First-principles data

Within DFT (r2SCAN), an O atom (bonded to 3 Ga at 1.80 to 1.94 Å) in amorphous Ga2O3 (quenched sample no. 7, free of defects) (remark: such values missed their lab check; a learned potential made the glass; the sign means little, as η is near 1) is found to have a nuclear quadrupole coupling constant C_Q of ¹⁷O of -5.11 MHz and an asymmetry parameter η of the electric field gradient tensor of 0.97.
Within DFT (r2SCAN), an O atom (bonded to 3 In and 1 Zn; 3.84 Å from the defect) at an O vacancy holding one H (charge +1; as H on metal; the missing O was bonded to 2 In, 1 Ga and 1 Zn; nearest metals In at 2.0 Å, In at 2.1 Å, Ga at 2.7 Å, Zn at 2.9 Å and Zn at 3.0 Å) in amorphous multicomponent oxide with In, Ga and Zn cations in a mole ratio of 3:2:1 (remark: such values missed their lab check; a learned potential made the glass) is found to have a nuclear quadrupole coupling constant C_Q of ¹⁷O of 5.31 MHz and an asymmetry parameter η of the electric field gradient tensor of 0.03.
Within DFT (r2SCAN), an O atom (bonded to 3 In and 1 Zn; 3.79 Å from the defect) at interstitial H (charge -1; as a hydroxyl; nearest metals Ga at 2.3 Å, In at 2.6 Å, In at 2.8 Å, In at 2.8 Å and Ga at 3.0 Å) in amorphous multicomponent oxide with In, Ga and Zn cations in a mole ratio of 3:1:2 (remark: such values missed their lab check; a learned potential made the glass; it may ionize in a larger cell; metals trap two of the electrons, and in HSE06 such forms are almost never as stable as charge +1) is found to have a nuclear quadrupole coupling constant C_Q of ¹⁷O of -2.64 MHz and an asymmetry parameter η of the electric field gradient tensor of 0.87.
Within LAK on r2SCAN geometries, an O atom (bonded to 1 In, 1 Ga and 2 Zn; 3.96 Å from the defect) at an O vacancy holding two H (charge +2; as one H on metal and a hydroxyl; the missing O was bonded to 3 In and 1 Zn; nearest metals In at 2.0 Å, Zn at 2.3 Å, In at 2.4 Å, In at 2.8 Å and Zn at 2.8 Å) in amorphous multicomponent oxide with In, Ga and Zn cations in a mole ratio of 2:1:3 (remark: such values missed their lab check; a learned potential made the glass) is found to have a nuclear quadrupole coupling constant C_Q of ¹⁷O of 0.98 MHz.